At the vdW-DF-C09 level, MoIr7 (P-6m2) shows a DOS within ~0.2 eV of E_F of 0.963 states/eV per atom.